First-principles data

carbon dioxide in Ima2, (010) biaxial strain, ε = +2% by DFT-PBEsol → first-shell C bond distance (max.) 1.416 angstrom, out-of-plane strain normal to (010) -2.483 %
Si6C5Ge in Cm, -0.5% biaxial strain in the (001) plane by DFT-PBE → first-shell C bond distance (max.) 2.002 angstrom, out-of-plane strain normal to (001) 0.160 %
Hf2NbTi2C5 (hafnium niobium titanium carbide) in Imm2, (001) biaxial strain, ε = +1% by DFT (r2SCAN) → first-shell C bond distance (max.) 2.311 angstrom, out-of-plane strain normal to (001) -0.473 %
ordered W0.75Mo0.25C in Imm2, +0.75% uniaxial deformation along [100] by DFT-PBEsol → first-shell C bond distance (max.) 2.194 angstrom, ⟨ε_⊥⟩ -0.164 %